Calculated properties

When the (100) surface of GaI2 (space group C2) (20.6 Å film) is calculated with HSE12s, the electron affinity is 3.6 eV.